Calculated properties

Calculations on the 1T-molybdenum(IV) sulfide(10-12) surface (#164) with rev-vdW-DF2 (remark: perhaps lowered by a distortion) yield a γ_surf of 0.4 J m-2.
With DFT (r2SCAN), we obtain for the AgInSeS(011) surface (#24) a γ_surf of 0.4 J m-2.
Calculations on the NaAg23S8F8(010) surface (#1) with DFT (r2SCAN) (remark: may be polar) yield a γ_surf of 0.3 J m-2.
Calculations on the (130) surface of Hf2Co3Ni4 (C2/m) with DFT (r2SCAN) yield a γ_surf of 2.5 J m-2.